First-principles data

Rb2MgC2O6 (space group R-3m) by PBEsol (remark: doubtful) -> hole effective mass (harmonic mean over directions) 1.778 m0
ordered Sc0.5In0.5N (space group P-3m1, #164) by PBEsol -> hole effective mass (harmonic mean over directions) 0.400 m0, Voigt–Reuss–Hill shear modulus 124.3 GPa, isotropic Young's modulus in the Voigt–Reuss–Hill (VRH) scheme 307.9 GPa, highest Gamma-point phonon wavenumber of the calculated cell 621.9 cm^-1, relative energy vs. P3m1 ordering -9.391 meV/atom
ordered Sn0.25Ge0.75Se (space group Pm, #6) by LDA -> hole effective mass (harmonic mean over directions) 0.358 m0
AlGa3B2N6 (space group Cm, #8) by LDA (remark: doubtful) -> hole effective mass (harmonic mean over directions) 0.720 m0
SnGeS4 (space group P-3m1) by optB86b-vdW -> hole effective mass (harmonic mean over directions) 0.638 m0
In2Ga3Al3N8 (space group Cm), +1% uniaxial strain along [001] by PBE (remark: doubtful: the differences between the cells may be largely numerical noise or rounding) -> hole effective mass (harmonic mean over directions) 0.518 m0
HfZnO3 (space group R3c, #161) by PBEsol -> hole effective mass (harmonic mean over directions) 2.701 m0, Voigt–Reuss–Hill shear modulus 79.29 GPa, isotropic Young's modulus in the Voigt–Reuss–Hill (VRH) scheme 208.7 GPa, stiffness matrix element C11 314.9 GPa, stiffness matrix element C12 154.6 GPa
NaLiTaVO6 (space group R3), +1.2% biaxial strain in the (11-20) plane by LDA -> hole effective mass (harmonic mean over directions) 2.611 m0, strain-induced change in total energy 2.003 meV/atom, average in-plane stress (σxx + σyy)/2 (tensile > 0) 2.880 GPa
ordered Ge0.3125Si0.6875 (space group Pm, #6), -1% biaxial strain parallel to (001) by PBEsol (remark: doubtful: the gap is so narrow that the bands may be inverted) -> hole effective mass (harmonic mean over directions) 0.173 m0
BiSeI (bismuth selenide iodide) (space group Pnma, #62) by r2SCAN+D3(BJ) (remark: doubtful) -> hole effective mass (harmonic mean over directions) 0.758 m0
Li2GeTeO6 (space group R3, #146), -1.5% (11-20) biaxial strain, out-of-plane dimension fixed by GLLB-SC (remark: doubtful) -> hole effective mass (harmonic mean over directions) 2.381 m0
CuGaBr4 (space group P2/m) by PBEsol+D3(BJ) (remark: doubtful: the gap is so narrow that the bands may be inverted) -> hole effective mass (harmonic mean over directions) 1.523 m0